First-principles data

formula; system; method; remark; result
clean (0001) surface of ruthenium; "band of the C-H stretch of CH2 bonded to C and three Ru (the higher in wavenumber of 2 such; one mode per cell) at the reacting site after the step ZnEt* → Zn* + Et* (earlier: ZnEt2 dissociates at its bond to Et), 1.0 nm² supercell"; r²SCAN+rVV10; the product may have lower forms; "average length of the stretching bonds 1.151 Å; axial component of the bond's Cartesian interatomic force constant 17.6 eV/Å²"
Q³ α-cristobalite SiO2(101) surface (4.9 SiOH nm⁻²); "band of the O-H stretch of weakly hydrogen-bonded OH bonded to Si (mixed with the O-H stretch of weakly hydrogen-bonded OH bonded to La and Si; one mode per cell) at the reacting site after the step La-O-H* + Hf(NMe2)4 → La-O-Hf(NMe2)3* + HNMe2 (earlier: LaCp3 binds at O-H and loses Cp as CpH, then H2O replaces the grafted group's Cp with OH, releasing CpH (twice)), 1.6 nm² supercell"; rev-vdW-DF2; "other bonds also changed, which the equation doesn't show; the product may have lower forms"; average length of the stretching bonds 0.981 Å
(2×1)-reconstructed Si(100) surface with each dimer capped by one OH and one H and all OH on the same side of the row; "band of the Mo-O stretch of O bonded to Mo and Si (mixed with the Si-O stretch of O bonded to Mo and Si; one mode per cell) at the reacting site after the step O-H* + MoO2Cl2 → O-MoO2Cl* + HCl, 1.2 nm² supercell"; rev-vdW-DF2; the product may have lower forms; average length of the stretching bonds 1.860 Å
β-Si3N4(0001) with surface densities of 6.0 nm⁻² for NH2 and 6.0 nm⁻² for NH; "band of the antisymmetric N-H stretch of NH2 bonded to Hf (the higher in wavenumber of 2 such; one mode per cell) at the reacting site after the step N-HfCl2(NH2)* + NH3 → N-HfCl(NH2)2* + HCl (earlier: HfCl4 binds at N-H and loses Cl as HCl, then NH3 replaces the grafted group's Cl with NH2, releasing HCl), 1.5 nm² supercell"; r²SCAN+rVV10; the product may have lower forms; "average length of the stretching bonds 1.012 Å; axial component of the bond's Cartesian interatomic force constant 41.7 eV/Å²"